| crystal | case | theory | remark | initial-state O 1s binding energy relative to the average for oxygen in the defect-free film [eV] | initial-state O 1s core-level binding energy shift relative to the same atom in the defect-free structure [eV] |
|---|---|---|---|---|---|
| In-Ga-Zn oxide (amorphous, 5:1:3 metal atomic ratio) | O atom (bonded to 4 In; 3.86 Å from the defect) at interstitial H (charge +1; as a hydroxyl; nearest metals In at 2.5 Å, Ga at 2.5 Å, Zn at 2.9 Å, In at 2.9 Å and In at 3.1 Å) | DFT (r2SCAN) | not checked against measurements; a learned potential made the glass; includes a lasting rearrangement of the glass; without the cell's charged background, about 0.2 eV higher per unit of positive charge; with the core hole its sign may differ | 0.18 | 0.03 |
| In-Ga-Zn oxide (amorphous, 1:2:1 metal atomic ratio) | O atom (bonded to 1 In, 1 Ga and 2 Zn; to 1 In, 1 Ga and 1 Zn without the defect; 3.98 Å from the defect) at interstitial H (charge +1; as a hydroxyl; nearest metals Ga at 2.5 Å, Ga at 2.5 Å, Zn at 2.9 Å, In at 3.0 Å and In at 3.9 Å) | DFT (r2SCAN) | not checked against measurements; a learned potential made the glass; without the cell's charged background, about 0.2 eV higher per unit of positive charge; with the core hole its sign may differ | 0.49 | 0.60 |
| amorphous In-Ga-Zn oxide (In:Ga:Zn = 3:1:2) | O atom (bonded to 3 In and 1 Zn; 3.34 Å from the defect) at an O vacancy (charge +2; the missing O was bonded to 2 In and 1 Zn; nearest metals Zn at 2.2 Å, In at 2.3 Å, In at 2.4 Å, Zn at 2.7 Å and In at 3.0 Å) | DFT (r2SCAN) | not checked against measurements; a learned potential made the glass; includes a lasting rearrangement of the glass; without the cell's charged background, about 0.2 eV higher per unit of positive charge; with the core hole its sign may differ | -0.38 | 0.00 |
| In-Ga-Zn oxide (amorphous, 2:1:3 metal atomic ratio) | O atom (bonded to 2 In and 2 Zn; 3.21 Å from the defect) at an O vacancy holding one H (charge -1; as H on metal; the missing O was bonded to 1 In and 3 Zn; nearest metals Zn at 2.0 Å, Zn at 2.2 Å, In at 2.2 Å, Zn at 2.4 Å and Zn at 3.2 Å) | DFT (r2SCAN) | not checked against measurements; a learned potential made the glass; it may ionize in a larger cell; metals trap two of the electrons, and in HSE06 such forms are almost never as stable as charge +1; without the cell's charged background, about 0.2 eV higher per unit of positive charge; with the core hole its sign may differ | 0.45 | 0.09 |
| amorphous Ga₂O₃ (a-Ga₂O₃) | O atom (bonded to 3 Ga; 2.47 Å from the defect) at an O vacancy holding two H (charge +2; as one H on metal and a hydroxyl; the missing O was bonded to 3 Ga; nearest metals Ga at 1.9 Å, Ga at 2.3 Å, Ga at 2.5 Å, Ga at 2.7 Å and Ga at 2.9 Å) | DFT (r2SCAN) | not checked against measurements; a learned potential made the glass; without the cell's charged background, about 0.2 eV higher per unit of positive charge; with the core hole its sign may differ | -0.31 | 0.23 |
| amorphous In-Ga-Zn oxide (In:Ga:Zn = 3:2:1) | O atom (bonded to 2 In and 2 Ga; 2.51 Å from the defect) at an O vacancy holding one H (charge -1; as H on metal; the missing O was bonded to 2 In and 2 Ga; nearest metals Ga at 1.7 Å, Ga at 1.9 Å, In at 2.9 Å, In at 3.4 Å and In at 3.4 Å) | DFT (r2SCAN) | not checked against measurements; a learned potential made the glass; it may ionize in a larger cell; metals trap two of the electrons, and in HSE06 such forms are almost never as stable as charge +1; includes a lasting rearrangement of the glass; without the cell's charged background, about 0.2 eV higher per unit of positive charge; with the core hole its sign may differ | 0.58 | 0.22 |
| amorphous In-Ga oxide (In:Ga = 1:5) | O atom (bonded to 1 In and 2 Ga; 3.31 Å from the defect) at an O vacancy holding one H (charge +1; as H on metal; the missing O was bonded to 1 In and 2 Ga; nearest metals Ga at 1.7 Å, In at 2.2 Å, Ga at 2.8 Å, Ga at 3.0 Å and Ga at 3.3 Å) | DFT (r2SCAN) | not checked against measurements; a learned potential made the glass; includes a lasting rearrangement of the glass; without the cell's charged background, about 0.2 eV higher per unit of positive charge; with the core hole its sign may differ | 0.47 | 0.16 |
| amorphous Ga-Zn-O with Ga:Zn = 1:2 | O atom (bonded to 2 Ga and 1 Zn; 3.64 Å from the defect) at an O vacancy (charge 0; the missing O was bonded to 4 Zn; nearest metals Zn at 1.4 Å, Zn at 1.4 Å, Zn at 1.7 Å, Zn at 3.1 Å and Zn at 3.4 Å) | DFT (r2SCAN) | not checked against measurements; a learned potential made the glass; with the core hole its sign may differ | -0.11 | -0.14 |
| In-Ga-Zn oxide (amorphous, 4:1:1 metal atomic ratio) | O atom (bonded to 1 In and 2 Zn; 3.85 Å from the defect) at interstitial H (charge +1; as a hydroxyl; nearest metals Ga at 2.7 Å, Ga at 2.7 Å, In at 2.8 Å, In at 2.8 Å and In at 3.0 Å) | DFT (r2SCAN) | not checked against measurements; a learned potential made the glass; without the cell's charged background, about 0.2 eV higher per unit of positive charge; with the core hole its sign may differ | -0.66 | 0.08 |
| amorphous Ga-Zn-O with Ga:Zn = 2:1 | O atom (bonded to 2 Ga and 2 Zn; 3.94 Å from the defect) at interstitial H (charge +1; as a hydroxyl; nearest metals Ga at 2.3 Å, Zn at 2.5 Å, Zn at 2.5 Å, Ga at 2.9 Å and Ga at 3.1 Å) | DFT (r2SCAN) | not checked against measurements; a learned potential made the glass; without the cell's charged background, about 0.2 eV higher per unit of positive charge; with the core hole its sign may differ | 0.46 | 0.09 |
| amorphous In-Ga-O with In:Ga = 2:1 | O atom (neighbours In at 2.10 Å (which has 5 O), In at 2.11 Å (6 O), In at 2.15 Å (6 O); 3.66 Å from the defect) at interstitial H (charge -1; as H on metal; nearest metals Ga at 1.7 Å, In at 1.9 Å, In at 2.9 Å, In at 3.2 Å and Ga at 3.6 Å) | DFT (r2SCAN) | not checked against measurements; a learned potential made the glass; usually not the lowest form at this charge; without the cell's charged background, about 0.2 eV higher per unit of positive charge; with the core hole its sign may differ | -0.18 | -0.56 |
| amorphous In-Zn-O with In:Zn = 1:1 | O atom (bonded to 3 In; to 4 In without the defect; 3.27 Å from the defect) at interstitial H (charge -1; as a hydroxyl; nearest metals Zn at 2.3 Å, Zn at 2.5 Å, In at 2.8 Å, Zn at 3.3 Å and In at 3.3 Å) | DFT (r2SCAN) | not checked against measurements; a learned potential made the glass; it may ionize in a larger cell; metals trap two of the electrons, and in HSE06 such forms are almost never as stable as charge +1; without the cell's charged background, about 0.2 eV higher per unit of positive charge; with the core hole its sign may differ | -0.24 | -0.43 |
| In-Ga-Zn oxide (amorphous, 1:1:2 metal atomic ratio) | O atom (bonded to 1 In, 1 Ga and 1 Zn; 2.66 Å from the defect) at an O vacancy with one H 4.3 Å away (charge -1; as H on metal; the missing O was bonded to 2 In and 2 Zn; the metals nearest to the vacant site are In at 1.7 Å, Zn at 1.9 Å, Zn at 2.0 Å, Zn at 2.6 Å and Zn at 3.3 Å) | DFT (r2SCAN) | not checked against measurements; a learned potential made the glass; it may ionize in a larger cell; metals trap two of the electrons, and in HSE06 such forms are almost never as stable as charge +1; includes a lasting rearrangement of the glass; without the cell's charged background, about 0.2 eV higher per unit of positive charge; with the core hole its sign may differ | 0.31 | -0.05 |
| a-InGaZnO₄ at a low density of 5.53 g/cm³ | O atom (bonded to 2 In and 2 Zn; 3.34 Å from the defect) at an O vacancy with one H 4.3 Å away (charge +1; as H on metal; the missing O was bonded to 3 Ga and 1 Zn; the metals nearest to the vacant site are Ga at 2.1 Å, Zn at 2.2 Å, Ga at 2.4 Å, Ga at 2.5 Å and Ga at 3.1 Å) | DFT (r2SCAN) | not checked against measurements; a learned potential made the glass; the structure isn't a minimum in HSE06; without the cell's charged background, about 0.2 eV higher per unit of positive charge; with the core hole its sign may differ | 0.61 | 0.39 |
| amorphous Ga-Zn oxide (Ga:Zn = 1:5) | O atom (bonded to 1 Ga and 3 Zn; to 1 Ga and 2 Zn without the defect; 2.70 Å from the defect) at interstitial H (charge -1; as H on metal; nearest metals Zn at 1.7 Å, Zn at 2.0 Å, Zn at 2.4 Å, Zn at 2.5 Å and Zn at 2.9 Å) | DFT (r2SCAN) | not checked against measurements; a learned potential made the glass; usually not the lowest form at this charge; without the cell's charged background, about 0.2 eV higher per unit of positive charge; with the core hole its sign may differ | 0.08 | 0.11 |
| In-Ga-Zn oxide (amorphous, 2:3:1 metal atomic ratio) | O atom (bonded to 1 In and 3 Ga; to 1 In and 2 Ga without the defect; 3.67 Å from the defect) at an O vacancy holding one H (charge -1; as H on metal; the missing O was bonded to 1 In, 2 Ga and 1 Zn; nearest metals Ga at 1.6 Å, Ga at 1.8 Å, Zn at 2.5 Å, In at 2.8 Å and Ga at 3.3 Å) | DFT (r2SCAN) | not checked against measurements; a learned potential made the glass; metals trap two of the electrons, and in HSE06 such forms are almost never as stable as charge +1; without the cell's charged background, about 0.2 eV higher per unit of positive charge; with the core hole its sign may differ | 0.48 | 0.73 |